{"compound": "bulk non-polar orthorhombic (Pbcn) Hf0.5Zr0.5O2", "method": "r²SCAN+rVV10", "remark": "not checked against measurements", "volume per cation [Å³]": 36.70, "total energy relative to the bulk m-phase (P21/c) [meV per cation]": 131.8}